Simulation summary

Q: What does ωB97M-V//ωB97X-D3(BJ) give for the gas-phase dissociation NiCl2(OMe2)⁻ (in loosely held pieces) → NiCl2⁻ + Me2O (remark: not checked against measurements)?
A: The dissociation energy at 0 K is 0.24 eV.

Q: What does spin-polarized r²SCAN+rVV10 on geometries relaxed without spin give for a short-circuited SrRuO3/PbTiO3/SrRuO3 (001) capacitor with a tetragonal P4mm film and RuO2-terminated electrodes (single-domain PbO-terminated slab, 25 cation layers thick, cubic perovskite SrRuO3 constrained to the slab's in-plane lattice, abrupt contacts) (remark: the same calculation in r2SCAN+rVV10 missed its lab check; carriers spilled into the film in r2SCAN+rVV10, so barriers and fields reflect a pinned band edge, not the interface; includes any change in the interface's bonding)?
A: The change in the electron barrier on polarization switching (pointing away from the electrode minus toward it) is 1.40 eV.

Task: estimate the ωB97M-V//ωB97X-D3(BJ) result for gaseous TiFCl2⁺ (cation of: dichlorofluorotitanium).
Answer: ground-state spin multiplicity 1

Task: estimate the PBEsol ΔSCF on r²SCAN geometries result for a bismuth-on-silicon substitution in β-Si3N4 (charge +1, atom: Si with 4 N at 1.73 to 1.77 Å, 3.8 Å from the defect) (remark: such values missed their lab check; the frozen core may make Si's shifts 10 to 20% too large).
Answer: core-level Si 2p binding-energy shift (relative to the perfect crystal) 0.56 eV

Q: What does DFT (LDA) give for wurtzite-structure AlN alloyed with In at 16.7% cation-site occupancy, In atoms filling entire columns along c (Al40In8N48 supercell, zero stress)?
A: The longitudinal sound speed along c at open circuit is 9.47 km/s.

Q: What does rev-vdW-DF2 give for the reaction CH2NH* → CH2* + NH* on Si/Ti-terminated C54-TiSi2(131) (axes a < b < c) (remark: not checked against measurements)?
A: The reaction energy (each species adsorbed separately) is -1.03 eV.

Task: estimate the HSE06 on r²SCAN+rVV10 geometries result for polar o-HfO2 (Pca2_1) with a cation sublattice that is 12.5% W and 6.25% vacant, the vacancies compensating the W (stress-free, one Hf26W4O64 SQS, most favourable unconstrained ferroelectric reversal path identified in a cell of 32 f.u.) (remark: the saddle is unconfirmed).
Answer: calculated band gap (at the transition state) 4.4 eV

Q: What does transition-state theory on r²SCAN+rVV10 give for an isolated Ta adatom on Ru(0001) (remark: this method missed its lab check on barriers)?
A: The rate per path of hopping in the easiest direction (25 °C) is 1100 s⁻¹, the rate per path of hopping in the easiest direction (100 °C) is 79000 s⁻¹, the rate per path of hopping in the easiest direction (250 °C) is 1.1e+07 s⁻¹ and the rate per path of hopping in the easiest direction (400 °C) is 1.6e+08 s⁻¹.

Task: estimate the harmonic transition-state theory on RPBE//rev-vdW-DF2 result for the reaction C2* → 2 C* on Ni/Si-terminated NiSi(111).
Answer: log10 of the forward rate constant in s⁻¹ (200 °C) -7.5, log10 of the forward rate constant in s⁻¹ (300 °C) -3.8 and log10 of the forward rate constant in s⁻¹ (400 °C) -1.3

Q: What does r²SCAN+rVV10 with HSE06 band edges give for Ba on Mo's site in 2H-MoS2 [P63/mmc] (remark: a charge may not be stable; a further charge may be stable)?
A: The highest stable charge is 1 e and the lowest stable charge is -2 e.

Task: estimate the harmonic transition-state theory on rev-vdW-DF2 result for CH3Cl* dissociation to CH3* + Cl* on the (110) face of the γ phase of TiAl, Al-terminated (remark: this method missed its lab check on barriers; the program warned about an electronic state).
Answer: log10 of the forward rate constant in s⁻¹ (200 °C) 4.5, log10 of the forward rate constant in s⁻¹ (300 °C) 5.9, log10 of the forward rate constant in s⁻¹ (400 °C) 6.8, log10 of the backward rate constant in s⁻¹ (300 °C, per site at unit coverages) -5.4 and log10 of the reaction probability per collision from the gas (300 °C) -6.0

Task: estimate the DD-r²SCAN + one-dimensional multiphonon theory with HSE06 coupling result for a tantalum-on-hafnium substitution in monoclinic HfO2 (M_tot = 0 μ_B at q = +1, M_tot = 1 μ_B at q = 0) (remark: near or past the s-wave limit, so it only shows fast capture; such values missed their lab check badly, and real capture can be far faster).
Answer: direct multiphonon capture cross-section at 300 K (electron capture at charge +1) 1e-14 cm²

Task: estimate the DFT (r2SCAN) result for interstitial F in amorphous In-Zn oxide (In:Zn = 2:1) (at a site where it rests at charge -1 as a fluoride ion, with F bonded to In at 2.13 Å, In at 2.23 Å, In at 2.44 Å, Fermi level at the conduction band minimum, against ½F2) (remark: a learned potential made the glass; not checked against measurements; one site in one model).
Answer: formation energy (charge -1) -3.09 eV

Q: What does DFT (r2SCAN) give for an H on metal at an O vacancy holding one H (charge -1; with two electrons trapped on metals) in amorphous In-Ga-Zn oxide (In:Ga:Zn = 4:2:3) (remark: such values missed their lab check, which had only other elements; a learned potential made the glass; most sites may ionize in a larger cell; some sites include a lasting rearrangement of the glass; most sites are probably less stable than at charge +1)?
A: The size of the quadrupole coupling C_Q of ²H (mean over 15 sites) is 0.060 MHz, the size of the quadrupole coupling C_Q of ²H (lowest of 15 sites) is 0.026 MHz, the size of the quadrupole coupling C_Q of ²H (highest of 15 sites) is 0.088 MHz, the scatter (1σ) of the size of the quadrupole coupling C_Q of ²H (over 15 sites) is 0.017 MHz, the size of the quadrupole coupling C_Q of ²H (mean over the 4 sites where it's bonded to 1 Ga and 1 Zn) is 0.070 MHz and the size of the quadrupole coupling C_Q of ²H (mean over the 3 sites where it's bonded to 2 In) is 0.056 MHz.

Task: estimate the DFT (r2SCAN) result for migration of the chlorine interstitial in cubic BAs [F-43m, #216] (path: the lowest for long-range travel, charge +1) (remark: not checked against measurements).
Answer: lowest principal value of the saddle's elastic dipole less the ground state's orientation average (positive if it expands the crystal) -6.1 eV, middle principal value of the saddle's elastic dipole less the ground state's orientation average (positive if it expands the crystal) -3.9 eV and highest principal value of the saddle's elastic dipole less the ground state's orientation average (positive if it expands the crystal) 15.0 eV

Task: estimate the r²SCAN+rVV10 result for the SiCl2 adsorption complex on OH-covered amorphous SiO2, with 4.1 OH groups/nm² (coverage 0.69 per nm², reacted: its Si on 1 O and 1 Si, inserted into a surface bond, and in the surface 1 Si-O bond opened) (remark: this method missed its lab check; one small patch, and a learned potential made the glass; the surface is metastable, as it has a lower form; other products may be lower).
Answer: reactive adsorption energy from the gas (negative if exothermic) -2.11 eV

Q: What does r²SCAN+rVV10 give for one HF molecule on free-standing graphene with a divacancy whose 4 rim atoms are replaced by O (saddle-point configuration for penetration)?
A: The distance of its centre of mass from the sheet's mid-plane is 0.04 Å, the lateral distance of its centre of mass from the defect's centre is 0.08 Å, the acute angle between the line from the molecule's F to its H and the sheet's normal is 66 degrees, the Bader charge of the molecule is -0.05 e, the shortest distance from the molecule's H to the sheet's O is 1.39 Å and the F-H bond length in the molecule is 0.948 Å.

Q: What does rev-vdW-DF2 give for CH2CNH* on Si-terminated TaSi2(10-12) (remark: this method missed its lab check)?
A: The adsorption energy (negative if bound) is -2.49 eV and the formation energy (against CH4(g), NH3(g) and H2(g)) is 1.81 eV.

Task: estimate the DD-PBE0 on r²SCAN geometries result for interstitial Al in amorphous MgSiO3 (charge: +3, configurational average over supercells) (remark: not checked against measurements; a learned potential made the glass; a lower path may be missing).
Answer: barrier to migrate 10 Å from its lowest site 4.23 eV

Q: What does B2GP-PLYP-D3(BJ)//ωB97X-D3(BJ) give for the removal of one fluorine atom from an isolated CF3SF5 molecule to leave SF5CF2 (parent molecule: trifluoromethylsulfur pentafluoride) (remark: not checked against measurements)?
A: The bond dissociation energy at 0 K is 5.12 eV.

Task: estimate the ωB97M-V/SMD//B3LYP-D4 result for the second transition state in the aqueous cleavage of the Zr-N bond of Zr(OH)3-NHZr(OH)3 (a cluster model of the oxidised surface of a nitride of Zr) by HF2⁻ (3 further explicit waters, etchant at 1 mol/L, a path on which the metal first binds the new group; at this point: Zr-F forms).
Answer: Zr-N Wiberg bond order (bond to the leaving group) 0.54, intrinsic atomic orbital charge on the central Zr 1.82 e, intrinsic atomic orbital charge on the leaving N -0.99 e and Zr-F Wiberg bond order (forming bond) 0.06

Task: estimate the PBE0-D3(BJ)//ωB97X-D3(BJ) result for the metathesis reaction SiCl(CH3)3 + BH3 → SiHCl(CH3)2 + BH2CH3 in the gas phase (remark: not checked against measurements).
Answer: activation enthalpy at 298 K (from separated reactants, singlet path) 29.5 kJ/mol

Task: estimate the ωB97M(2)//PBE0-D3(BJ) result for the gas-phase reaction SiI2(CH3)2 → SiI2CH2 + CH4 (remark: not checked against measurements).
Answer: reaction enthalpy at 298 K 240.2 kJ/mol

Q: What does ωB97M-V/SMD//B3LYP-D4 with 12 explicit outer waters give for the aqueous equilibrium [HfF(OH)3(H2O)3] ⇌ [HfF(OH)4(H2O)2]⁻ + H⁺ (remark: this method missed its lab check; the method's mean absolute error on like measurements is 1.6 log units)?
A: The pKa at 25 °C is 9.0 and the standard Gibbs energy of reaction at 25 °C is 51.1 kJ/mol.

Task: estimate the ωB97M-V/SMD//B3LYP-D4 result for the second transition state in the aqueous oxidation of the Si-Si bond of Si(SiH3)(CH3)(OH)-SiH3 (a cluster model of silicon with carbon) by peracetic acid (3 further explicit waters, etchant at 1 mol/L, multistep oxidation; at this point: Si-O forms, Si-Si breaks, O-O breaks and H transfer).
Answer: Si-Si Wiberg bond order (bond to the leaving group) 0.72, intrinsic atomic orbital charge on the central Si 0.97 e and intrinsic atomic orbital charge on the leaving Si 0.41 e

Task: estimate the PBEsol ΔSCF on r²SCAN+rVV10 geometries result for a surface O atom (bonded to Ga and In, and to C of the adsorbate; 2.6 Å below the adsorbate-free surface's top heavy atom) beside intact adsorbed CO on amorphous InGaZnO4 bearing 6.9 OH groups per square nanometer (adsorbate coverage of 0.86 per nm²) (remark: its lab check passed, but had no case like this; one small patch, and a learned potential made the glass; the surface is metastable, as it has a lower form; at best metastable, as a reacted form is lower; a bond of the surface opens).
Answer: core-level O 1s binding energy (from the vacuum level of the adsorbate-free surface, calibrated to one measured line) 536.71 eV and core-level O 1s binding-energy shift (relative to the substrate's own line) 2.07 eV

Q: What does a collision-limit estimate on CCSD(T)//PBE0-D3(BJ) give for the gas-phase reaction Cu(nacnac)(N2) → Cu(nacnac) + N2 (nacnac: N,N'-dimethyl-2,4-pentanediiminato) (remark: not checked against measurements)?
A: The log10 of an upper bound on the high-pressure rate constant in s⁻¹ (200 °C) is 12.0 and the log10 of an upper bound on the high-pressure rate constant in s⁻¹ (300 °C) is 12.9.

Task: estimate the DFT-PBEsol result for the band of the rock of CH3 bonded to Si (the 3rd highest in wavenumber of 3 such; one mode per cell) at the reacting site after the step O-H* + SiMe3Cl → O-SiMe3* + HCl on hydroxyl-terminated α-Al2O3(0001) (15.3 μ-OH/nm²) (computational cell 1.4 nm² in area) (remark: such values missed their lab check in r2SCAN+rVV10; the product may have lower forms).
Answer: harmonic wavenumber 642 cm-1

Task: estimate the r²SCAN with HSE06 band edges + a polaron self-interaction correction result for B on Dy's site in Dy2O3 [Ia-3] (on the 8a site with 6 O neighbours at a mean 2.28 Å).
Answer: zero phonon line (electron capture at charge +1) 4.14 eV, relaxation energy (electron capture at charge +1) 1.10 eV, mean phonon energy (electron capture at charge +1) 45 meV, lower bound on the Huang Rhys factor (electron capture at charge +1) 24.3, classical barrier to nonradiative capture (electron capture at charge +1) 2.11 eV and emission width at 300 K (electron capture at charge +1) 0.62 eV

Task: estimate the DFT (r2SCAN) result for hydrogen interstitial (H_i) in a-In-Ga-Zn-O with In:Ga:Zn = 2:1:1 (q = +1, hydroxyl site: O coordinated by Ga (1.98 Å), In (2.32 Å), In (2.34 Å), next O 1.89 Å away from H) (remark: a learned potential made the glass; this method's wavenumbers just missed their lab check).
Answer: harmonic O-H stretch wavenumber 3357 cm-1, O-H bond length 0.986 Å and Bader charge of H 0.62 e

Q: What does HSE06 on r²SCAN geometries give for β-Ga2O3:Nb (C2/m) with [Nb] = 1.6×10²¹ cm⁻³ (4.17% of the Ga sites) (periodic supercell, dopant charge state q = 0, site next to 6 O, undoped r2SCAN cell parameters, site point group m, SOC not included) (remark: not checked against measurements; dopant states pin the Fermi level, so the carrier count is an estimate)?
A: The band velocity relative to the undoped band's (corrected for the array's band folding, conduction band, at the level that one electron per dopant would reach) is 0.99, the spectral weight kept by the unfolded band (conduction band, at the level that one electron per dopant would reach) is 96 %, the share of the band on Nb (conduction band, at the level that one electron per dopant would reach) is 0.5 % and the share of the band on the replaced atom before doping (conduction band, at the level that one electron per dopant would reach) is 2.1 %.

Q: What does optB86b-vdW give for a 2 QL α-In2Se3 film (AcBbA BcCaB from bottom to top, four-coordinate sides face to face) (under -1% biaxial strain, stacking listed bottom to top, anions in uppercase) (remark: not checked against measurements; a layer's own planes slip at some shifts, so it may keep its form only by symmetry; sensitive to the choice of valence shells)?
A: The interlayer spacing between the facing atomic planes is 3.047 Å.